Formula & Symmetry & System & Theory & Remark & Result \\
\hline
BAl4SbAs4 & Imm2 & at 6 GPa & PBEsol & doubtful & ε(0) 12 \\
ruthenium diboride (RuB$_{2}$) & Pmmn & - & r2SCAN & without LO-TO splitting & highest optical phonon frequency at Γ 833 cm⁻¹ \\
Hf$_{3}$ZrN$_{2}$S$_{2}$ & P3m1 & in the unit cell of Hf$_{3}$ZrC$_{2}$S$_{2}$ & r2SCAN & - & resistivity ρ at 300 K 41 μΩ·cm \\
InSbSTe$_{2}$ & C2/m & - & PET-MAD-S 1.6+D3(BJ) (machine-learned potential) & - & volume 29 Å3/atom \\